Mo(CO)6* on m-HfO2(001) fluorinated with 7.6 bridging F per nm², coverage 0.95 × 10¹⁴ cm⁻², molecular state by r2SCAN+rVV10 (remark: one of several forms of this termination; the surface is metastable, as it has a lower form) => shortest bond from adsorbate O to surface Hf 2.50 Å, largest change in Mo-C bond length on adsorption -0.026 Å, largest change in C-O bond length on adsorption 0.011 Å
zinc-blende SiGe (space group F-43m), C on Si's site next to a vacancy of Si, an ordered alloy, charge -1, spin 1/2, about Cs symmetry, nucleus: Si with 4 Ge at 2.40 to 2.41 Å, 2.41 Å from the atom with the most spin, mean of 2 alike by PBEsol on HSE06 geometries (remark: the ground state is unsure; may be spin-contaminated) => net spin on the atom (in its Voronoi cell) 0.045 electrons
cyclo[C(CCH)CCCHCH]_ad → CHCC(C)CHCHC_ad on the (211) surface of Ir by harmonic transition-state theory on RPBE//rev-vdW-DF2 => log10 of the forward rate constant in s⁻¹ (200 °C) 3.4, log10 of the forward rate constant in s⁻¹ (300 °C) 5.1, log10 of the forward rate constant in s⁻¹ (400 °C) 6.3, log10 of the backward rate constant in s⁻¹ (300 °C) 1.6
Si, Zr interstitial, most stable configuration on the diffusion path by HSE06 (remark: the same calculation in r2SCAN missed its lab check) => isotropic principal value of the elastic dipole (positive if it expands the crystal) (charge +1, Fermi level at the valence band top) 9.6 eV
low-density a-InGaZnO$_4$ (ρ = 5.24 g/cm³), O atom (bonded to 2 In and 1 Ga at 1.84 to 2.10 Å), undefected host, quenched structure no. 6 by LAK on r2SCAN geometries (remark: such values missed their lab check; a learned potential made the glass) => quadrupole coupling C_Q of ¹⁷O 4.82 MHz
α-Al$_2$O$_3$, complex of the H interstitial and an O self-interstitial, charge -1, C1 symmetry, local vibrational mode: the 4th highest of 5 by r²SCAN (remark: its lab check passed, but had no case like this) => isotope shift of the harmonic wavenumber (¹⁸O in place of ¹⁶O at the defect's O) -10.5 cm-1, isotope shift of the harmonic wavenumber (¹⁸O in place of ¹⁶O at an O 2.14 Å from the defect's O) -26.3 cm-1
clean W(110), reaction [S]* + Ta(NtBu)(NMe2)3 → NMe2* + [S]Ta(NtBu)(NMe2)2* (Ta(NtBu)(NMe2)3 = (tert-butylimido)tris(dimethylamido)tantalum) at a full inhibitor layer of butanethiol (bound by BuSH → C4H9* + S* + ½ H2; 2.7 per nm²), 1.48 nm² supercell, gas pressure 10 Pa by transition-state theory on r2SCAN+rVV10 (remark: not checked against measurements; from a constrained structure, not a true saddle; the product can fall back, so it assumes a further step that takes 1 s; the separated products may be too high; with estimated vibrations) => log10 of the net rate per site in s⁻¹, ignoring competing reactions (150 °C) -22.2, log10 of the net rate per site in s⁻¹, ignoring competing reactions (250 °C) -21.3, log10 of the net rate per site in s⁻¹, ignoring competing reactions (350 °C) -20.9
AlN, N self-interstitial, charge q = +1, electron spin 1, symmetry ≈ Cs by PBEsol on HSE06 geometries (remark: such values missed their lab check; not corrected for spin contamination; values under 150 MHz may be the supercell's) => zero-field splitting D (spin-spin part only) 16235 MHz, size of the zero-field splitting E (spin-spin part only) 8 MHz
SiC (space group P6$_3$mc), one N atom replacing one Si atom at the (4,2)-type single Shockley SF on (0001), 6H, Zhdanov sequence towards the Si face, q = +1 by r²SCAN => Bader charge of N (on the site nearest the fault plane) -0.61 e, distance from N to its nearest atom (on the site nearest the fault plane) 1.68 Å, Bader charge of N (far from the fault) -0.62 e, distance from N to its nearest atom (far from the fault) 1.678 Å
amorphous SiO$_2$ with 4.1 OH per 100 Å² of surface, reaction O-H* + MoCl5 → O-MoCl4* + HCl at a full inhibitor layer of methanesulfonic acid (bound by MeSO3H + OH* → CH3SO3* + H2O; 3.4 per nm²), less one molecule per cell,, slab cell with a surface area of 1.45 nm² by rev-vdW-DF2//r2SCAN+rVV10 (remark: not checked against measurements; an unconfirmed saddle; one patch of a glass that a learned potential made; the slab has a lower form) => transition-state energy (relative to the separated reactants) 0.97 eV, activation barrier (from the adsorbed state) 1.76 eV, shift of the transition-state energy by the inhibitor (inhibited less uninhibited surface, each at its best site) 1.28 eV
[Ru(NH$_2$OH)$_2$(H$_2$O)$_4$]3+ = [Ru(NH$_2$OH)$_2$(OH)(H$_2$O)$_3$]2+ + H+ (aqueous), ligand, in any protonation state: hydroxylamine by r2SCAN-D4/SMD//B3LYP-D4 with 12 explicit outer waters (remark: the same calculation in ωB97M-V/SMD missed its lab check; the method's mean absolute error on like measurements is 2.6 log units) => pKa at 25 °C 1.0
interfacial B at coincident Rh(111)/TiN(001), one impurity atom per 1.00 nm², near-coincidence match of 16:11 surface cells, in-plane rotation 4.3°, misfit accommodated by straining TiN 2.4% and -0.8% by PBEsol (remark: the same calculation in r2SCAN missed its lab check; an idealized interface, with no sites tried inside the TiN) => Rice-Wang change in the work of separation per solute atom (negative if embrittling) (solute on the Rh fracture surface) 0.87 eV
amorphous mixed oxide of indium, gallium and zinc in the atomic proportions 2:2:1, Zn atom (neighbours O at 1.89, 1.93, 1.95 and 2.08 Å; nearest metal Zn at 3.10 Å; 2.47 Å from the defect) at interstitial H (charge +1; as a hydroxyl; nearest metals Zn at 2.5 Å, Zn at 2.6 Å, Ga at 2.7 Å, In at 2.7 Å and In at 2.9 Å) by LAK on r2SCAN geometries (remark: such values missed their lab check; a learned potential made the glass) => quadrupole coupling C_Q of ⁶⁷Zn -22.5 MHz, field-gradient asymmetry η 0.85
β-Si3N4 (space group P63/m), Y on Si's site, charge +1, spin 1, about Cs symmetry, nucleus: Si with 4 N at 1.73 to 1.75 Å, 3.32 Å from the atom with the most spin, mean of 2 alike by HSE06 (remark: the isotropic part lacks core polarization) => principal ²⁹Si hyperfine value (smallest in size) 2.10 MHz, principal ²⁹Si hyperfine value (middle in size) 3.34 MHz, principal ²⁹Si hyperfine value (largest in size) 3.43 MHz
reaction Ru(chd)(CO)3* → Ru(chd)(CO)2* + CO* on Ru(0001) precovered with 7.5 NH per nm², 1.59 nm² cell, chd: 1,3-cyclohexadiene by harmonic transition-state theory on rev-vdW-DF2 (remark: this method missed its lab check on clean surfaces' barriers; may be too fast, as any rise to the separated fragments isn't counted) => log10 of the forward rate constant in s⁻¹ (200 °C) 12.5, log10 of the forward rate constant in s⁻¹ (300 °C) 12.5, log10 of the forward rate constant in s⁻¹ (400 °C) 12.5, log10 of the reaction probability per collision from the gas (300 °C, if the layer doesn't block it) 0.0
CHCCHCHC* dissociation into CCHCHC* and CH* on the Al-terminated θ-CuAl$_2$(001) surface by rev-vdW-DF2 (remark: not checked against measurements) => reaction energy (each species adsorbed separately) 0.43 eV
NiSi (space group Pnma), randomly distributed C interstitials, 12.0 per 100 host sites, initial site from a DFT search by PBEsol (remark: the interstitials may not be on their most stable site; a cell changed shape, which a film might not allow; not fully relaxed) => root-mean-square displacement of the atoms from their lattice sites 0.29 Å, largest principal strain against the perfect crystal at equal volume (in any cell, uncertain by up to 2 points) 5.8 %, mean number of Si neighbors of an interstitial 2.8, mean number of Ni neighbors of an interstitial 3
Cl⁻ formation via the gas-phase ion-pair process WCl + e → Cl⁻ + W⁺ + e by B2GP-PLYP-D3(BJ)//ωB97X-D3(BJ) (remark: not checked against measurements; includes a large, rough spin-orbit shift) => thermochemical threshold energy at 0 K 8.34 eV
a 2-atom Sn cluster on Cu(100), lowest form found, unreacted with the surface by PBEsol (remark: the same calculation in r2SCAN+rVV10 missed its lab check) => binding energy per atom against isolated adatoms (positive if bound) 0.07 eV, energy to detach one atom as an isolated adatom 0.14 eV
gas-phase ion-pair formation e⁻ + InBr3(SMe2) → InBr3⁻ + Me2S⁺ + e⁻ by r2SCAN-D4//ωB97X-D3(BJ) (remark: not checked against measurements) => thermochemical threshold energy at 0 K 6.95 eV
rutile GeO$_2$ (space group P4$_2$/mnm), Ga-on-Ge substitution, energetically preferred configuration in each charge state by HSE06 (remark: the supercell may bias an open shell's anisotropy; not checked against measurements) => transition level above the valence band top at a hydrostatic volume change of -1.5% (0/-1) 0.221 eV, transition level above the valence band top at a hydrostatic volume change of +1.5% (0/-1) 0.257 eV, transition level above the valence band top at -2% biaxial strain in the (001) plane (0/-1) 0.217 eV, transition level above the valence band top at +2% biaxial strain in the (001) plane (0/-1) 0.280 eV, transition level above the valence band top at -1% strain under uniaxial stress along [100] (0/-1) 0.241 eV, transition level above the valence band top at +1% strain under uniaxial stress along [100] (0/-1) 0.249 eV
Mo (space group Im$\bar{3}$m), self-supporting film (orientation (110), thickness 1.12 nm), thickness: 5 atomic layers, top-side adsorbate: ordered H at 7.1 atoms/nm², temperature: 300 K, transport direction: [1$\bar{1}$$\bar{1}$] by RPBE on rescaled r2SCAN geometries (remark: not checked against measurements) => ballistic conductance per width (Fermi level shifted by -0.2 eV) 15.5 G₀/nm, ballistic conductance per width (Fermi level shifted by -0.1 eV) 15.8 G₀/nm, ballistic conductance per width (Fermi level shifted by +0.1 eV) 18.7 G₀/nm, ballistic conductance per width (Fermi level shifted by +0.2 eV) 20.0 G₀/nm
the gas-phase dissociative ionization e⁻ + VH2 → VH + H⁺ + 2 e⁻ by r2SCAN-D4//ωB97X-D3(BJ) (remark: not checked against measurements) => thermochemical threshold energy at 0 K 16.01 eV
hydrogen-terminated GaN(000$\bar{1}$) surface, reaction GaH(g) + H* → GaH2* (insertion in a surface bond) at a surface N atom, three out of four top-layer atoms carry H, 1.05 nm² simulation cell by RPBE//r2SCAN+rVV10 (remark: not checked against measurements) => adsorption energy before reaction (negative if bound) -0.81 eV, reaction energy (from the separated reactants to the product) -0.87 eV